compound	symmetry	case	theory	remark	calculated bandgap energy [eV]	observed
cubic ZrNi₄Au	F4̄3m, cubic	-	HISS	-	0.00	-
trigonal In₅AlAs₂Sb₄	P3m1, trigonal	+2% biaxial strain parallel to (0001), zero out-of-plane strain	B3PW91	-	0.42	-
Zr2Nb2VN5	P3m1	-	DFT (r2SCAN)	-	0.00	-
In3GaAs2NSb	Cm	-	hybrid DFT (HSE06)	-	0.00	-
triclinic CuAgGa₂S₂Se₂	P1, triclinic	-	evGW0@r2SCAN	-	1.30	-
tetragonal AgIn₂PSe₂	I4̄m2, tetragonal	+0.5% biaxial strain parallel to (001)	hybrid DFT (HSE06)	-	0.84	-
tetragonal Mg₂WCu₃	P4/mmm, tetragonal	using the Mg₂WRh₃ cell parameters	hybrid DFT (HSE06)	-	0.00	-
tetragonal CoGa₂Se₄	I4̄2m, tetragonal	+1.5% biaxial strain parallel to (001), zero out-of-plane strain	hybrid DFT (HSE06)	-	2.20	-
rhombohedral LuLaO₂	R3̄m, rhombohedral	-	hybrid DFT (HSE06)	-	0.00	-
trigonal InGa₂AsSb₂	P3m1, trigonal	-	WC	-	0.00	-
La2Se3	C2/c	-	GW (G₀W₀@r2SCAN)	-	3.08	La2Se3 (I-43d): band gap = 2.3 eV
TaAuCo	P63/mmc	-	hybrid DFT (HSE06)	-	0.00	-
SrCuGa	P63/mmc	-	r2SCAN+D3(BJ)-ATM	-	0.00	-
orthorhombic W₂Ru₃Ir₃	Amm2, orthorhombic	-	hybrid DFT (HSE06)	-	0.00	-
cubic TaMn₄Ru	F4̄3m, cubic	+1% biaxial strain parallel to (111)	DFT (r2SCAN)	-	0.00	-
GaNbO4	C2/m	+3% biaxial strain in the (010) plane	DFT-PBEsol	-	3.65	-
trigonal GaPbO₃	P3̄1m, trigonal	-	hybrid DFT (HSE06)	-	0.80	-
ZrRu2Si	Fm-3m	-3% uniaxial strain along [001], other dimensions held	BLYP	-	0.00	-
K2ScTlI6	R3	-	hybrid DFT (HSE06)	-	3.24	-
orthorhombic ordered CdS₀.₂Te₀.₈	Imm2, orthorhombic	-	mBJ	-	1.59	-
tetragonal RhCu₂Al₄	I4/mmm, tetragonal	-	DFT-PBEsol	-	0.00	-
orthorhombic Sc₂Al₃AgSe₈	Imm2, orthorhombic	-	hybrid DFT (HSE06)	-	1.13	-
Ga3AlN3Sb	Cm	-	HSE12s+SOC	doubtful	0.28	-
monoclinic HgZn₅S₄Te₂	Cm, monoclinic	-	DD-r2SCANH+SOC	-	1.55	-
Cs2TaSCl5	I4mm	-	hybrid DFT (HSE06)	-	3.45	-
Pd4Se	P-421c	-3% biaxial strain in the (001) plane	WC	-	0.00	unstrained Pd4Se (P-421c): band gap = 0 eV (a metal, no gap)
rhombohedral NaNbO₂	R3m, rhombohedral	-	DD-RSH-CAM	-	2.49	-
Li2In2Se3Te	C2	-	HISS	-	2.70	-
triclinic KB₃S₅	P1, triclinic	-	GW (G₀W₀@HSE06)	-	4.69	-
tetragonal ordered Mg₀.₇₅Zn₀.₂₅O	I4̄2m, tetragonal	-	B3PW91	-	4.78	-
rhombohedral AlSiTe	R3̄m, rhombohedral	+4.5% shear, axes [11̄00] and [0001]	r2SCANh	-	1.43	-
Nb3Rh	Pm-3n	+1% biaxial strain in the (111) plane	hybrid DFT (HSE06)	-	0.00	unstrained Nb3Rh (A15, Pm-3n): band gap = 0 eV (a metal, no gap)